{"compound": "nitrided SiO2 film on the polar 4H-SiC surfaces", "system": "O atom (bonded to 2 Si at 1.63 Å with an angle of 122°; 4.3 Å from the defect's centre; 3.1 Å into the amorphous SiO2 from the interface at the Si face (0001) of 4H-SiC) at an O vacancy (charge 0; 5.4 Å into the amorphous SiO2 from the interface at the C face (000-1) of 4H-SiC) in a stack", "method": "r2SCAN ΔSCF on HSE06 geometries", "remark": "atoms' shifts narrowly missed their lab check; one small model of the interface", "oxygen 1s binding energy minus its average over the interior of the amorphous SiO2 lacking the defect [eV]": -0.84}
{"compound": "SiO2/Si(001) interface", "system": "O atom (bonded to 2 Si at 1.60 to 1.67 Å with an angle of 156°; 3.5 Å from the defect's centre; 0.4 Å into the amorphous SiO2 from the interface) at a Si dangling bond (backed by three Si) (charge -1; 0.5 Å into the Si from the interface) in a stack", "method": "PBEsol ΔSCF on HSE06 geometries", "remark": "atoms' shifts narrowly missed their lab check; one small model of the interface", "XPS binding-energy shift of O 1s from the same atom's defect-free value [eV]": -0.51, "initial-state O 1s binding energy shift relative to the same atom in the defect-free structure [eV]": -0.49, "final-state relaxation contribution to the O 1s BE shift vs. the same atom with no defect [eV]": -0.02}
{"compound": "In-Ga-Zn oxide (amorphous, 2:3:1 metal atomic ratio)", "system": "O atom (neighbours Ga at 1.81 Å (which has 4 O), Ga at 1.86 Å (4 O); 3.0 Å from the defect) at interstitial H (charge -1; as H on metal; nearest metals In at 1.8 Å, Zn at 1.9 Å, Ga at 2.3 Å, In at 2.6 Å and In at 3.5 Å)", "method": "LAK ΔSCF on r2SCAN geometries", "remark": "not checked against measurements; a learned potential made the glass; usually not the lowest form at this charge; includes a lasting rearrangement of the glass; without the cell's charged background, about 0.2 eV higher per unit of positive charge", "ΔBE(O 1s) relative to the O mean in the defect-free film [eV]": -0.26}
{"compound": "a-InGaZnO4 with OH coverage of 6.9 nm⁻²", "system": "O atom (in C6H15O3Ti; bonded to C and Ti) of the adsorbed product of the step O-Ti(OiPr)3* + H2O → O-Ti(OH)(OiPr)2* + iPrOH (earlier: Ti(OiPr)4 binds at O-H and loses OiPr as iPrOH), at a coverage of 0.86/nm²", "method": "HSE06 ΔSCF on r2SCAN+rVV10 geometries", "remark": "not checked against measurements; one small patch, and a learned potential made the glass; the surface is metastable, as it has a lower form; the product may have lower forms", "ΔE_B O 1s vs. gas-phase Ti(OiPr)4 O bonded to C and Ti [eV]": -0.41}
{"compound": "In-Ga-Zn oxide (amorphous, 1:4:1 metal atomic ratio)", "system": "O atom (neighbours Ga at 1.87 Å (which has 5 O), In at 2.06 Å (5 O), In at 2.13 Å (6 O); 2.66 Å from the defect) at an O vacancy holding one H (charge -1; as H on metal; the missing O was bonded to 2 Ga and 1 Zn; nearest metals Zn at 1.6 Å, Ga at 1.7 Å, Ga at 1.9 Å, Ga at 3.2 Å and Ga at 3.2 Å)", "method": "LAK ΔSCF on r2SCAN geometries", "remark": "not checked against measurements; a learned potential made the glass; metals trap two of the electrons, and in HSE06 such forms are almost never as stable as charge +1; without the cell's charged background, about 0.2 eV higher per unit of positive charge", "ΔBE(O 1s) relative to the O mean in the defect-free film [eV]": -0.80}
{"compound": "In-Ga-Zn oxide (amorphous, 10:1:1 metal atomic ratio)", "system": "O atom (neighbours Zn at 1.96 Å (which has 5 O), In at 2.11 Å (6 O), In at 2.13 Å (3 O); 3.06 Å from the defect) at an O vacancy with one H 3.6 Å away (charge -1; as H on metal; the missing O was bonded to 3 In and 1 Zn; the metals nearest to the vacant site are In at 1.7 Å, In at 2.0 Å, In at 2.3 Å, In at 3.5 Å and In at 3.9 Å)", "method": "LAK ΔSCF on r2SCAN geometries", "remark": "not checked against measurements; a learned potential made the glass; it may ionize in a larger cell; metals trap two of the electrons, and in HSE06 such forms are almost never as stable as charge +1; without the cell's charged background, about 0.2 eV higher per unit of positive charge", "ΔBE(O 1s) relative to the O mean in the defect-free film [eV]": -0.36}
{"compound": "amorphous Al2O3 on amorphous SiO2", "system": "added O atom (bonded to 1 Si at 1.61 Å and 1 Al at 1.75 Å with an angle of 133°; 0.4 Å into the amorphous SiO2 from the interface) at interstitial O (charge 0; 0.4 Å into the amorphous SiO2 from the interface) in a stack", "method": "HSE06 ΔSCF", "remark": "atoms' shifts narrowly missed their lab check; one small model of the interface; includes a wider rearrangement of the stack; atoms move off their sites; a lower structure may be missing; includes this model's interface dipole", "oxygen 1s binding energy minus its average over the interior of the amorphous Al2O3 lacking the defect [eV]": -0.26}
{"compound": "In-Ga-Zn oxide (amorphous, 2:1:2 metal atomic ratio)", "system": "O atom (of a hydroxyl; neighbours Ga at 1.82 Å (which has 4 O), Zn at 1.99 Å (4 O); H at 1.000 Å; 1.0 Å from the defect) at interstitial H (charge -1; as a hydroxyl; nearest metals Ga at 2.3 Å, Zn at 2.4 Å, In at 2.9 Å, Zn at 3.1 Å and In at 3.3 Å)", "method": "r2SCAN ΔSCF", "remark": "a learned potential made the glass; the structure isn't a minimum in HSE06; metals trap two of the electrons, and in HSE06 such forms are almost never as stable as charge +1; includes a lasting rearrangement of the glass; without the cell's charged background, about 0.2 eV higher per unit of positive charge", "ΔBE(O 1s) relative to the O mean in the defect-free film [eV]": 1.22}